Simulation summary

Sr₂BiTaO₆ (Fm3̄m) by PBEsol => mean atomic volume 15.3 A^3/atom
AuPdNiGa (Pmmm) by LDA => mean atomic volume 13.6 A^3/atom